First-principles data

Formula & Symmetry & System & Theory & Remark & Result \\
\hline
Ba1 Cu2 In1 S4 & I-42m & - & vdW-DF3-opt1 & - & N(E) within ~0.2 eV of EF 0.385 states/eV per atom \\
C2 Hf3 Mo2 N3 & R3m & - & HSE06 & - & N(E) within ~0.2 eV of EF 0.327 states/eV per atom \\
Pt1 Se3 Te1 Zr1 & Cm & - & MGGAC & - & N(E) within ~0.2 eV of EF 0.107 states/eV per atom \\
B2 Ce1 Co3 & P6/mmm & - & PBEsol+SOC & - & N(E) within ~0.2 eV of EF 0.582 states/eV per atom \\
SrO4 (strontium superoxide) & P2/m & - & r²SCAN & doubtful: a missing or small moment may come from starting with too little spin, or none & N(E) within ~0.2 eV of EF 1.223 states/eV per atom \\
Al4 Cu2 Ni1 & Cmmm & - & AM05 & - & N(E) within ~0.2 eV of EF 0.194 states/eV per atom \\
Cu1 Ni1 Pd4 Sn2 & Pmmm & +3% shear strain between [010] and [001] & optB88-vdW & - & N(E) within ~0.2 eV of EF 0.417 states/eV per atom \\
Co1 Ge1 Mn2 & P4/mmm & - & BEEF-vdW & - & N(E) within ~0.2 eV of EF 0.929 states/eV per atom; average Fermi velocity 1.915 10⁵ m/s; electron spin polarization in an energy window around EF -8.41 %; maximum spin magnetic moment on a single atom 2.425 Bohr magnetons; magnetocrystalline anisotropy per atom (positive favours an easy axis over an easy plane) 0.134 meV atom⁻¹; magnetocrystalline anisotropy energy density (positive for an easy axis) 1.750 MJ/m³ \\
Au1 C2 Ge1 Mo4 & P-6m2 & - & MS0 & - & N(E) within ~0.2 eV of EF 0.541 states/eV per atom \\
Fe1 In1 Mn6 O2 & Fm-3m & - & LDA+U & - & N(E) within ~0.2 eV of EF 0.579 states/eV per atom; electron spin polarization in an energy window around EF -24.05 %; maximum spin magnetic moment on a single atom 4.052 Bohr magnetons \\
Au6 Sb1 Ta1 & P4/mmm & on the lattice of TaPd6Sb & PBEsol & - & N(E) within ~0.2 eV of EF 0.618 states/eV per atom; isotropic shear modulus μ (Hill approximation) 41.76 GPa; E_Hill 120.3 GPa; elastic stiffness coefficient c11 380.3 GPa; elastic stiffness coefficient c12 324.9 GPa; elastic stiffness coefficient c13 309.2 GPa \\
BaCu2SnGe & I4mm & - & PBEsol & - & N(E) within ~0.2 eV of EF 0.402 states/eV per atom \\
Pt2 S1 Se5 Zr1 & P3m1 & - & mBEEF & - & N(E) within ~0.2 eV of EF 0.117 states/eV per atom \\
Cu1 Hf6 Se1 Te1 & P-6 & - & rMS-RPBEl & - & N(E) within ~0.2 eV of EF 0.484 states/eV per atom \\
Ga2 Li2 Y1 & I4/mmm & - & WC & - & N(E) within ~0.2 eV of EF 0.474 states/eV per atom \\
B4 Bi1 P1 Sb2 & Pmm2 & - & PBEsol & - & N(E) within ~0.2 eV of EF 0.024 states/eV per atom \\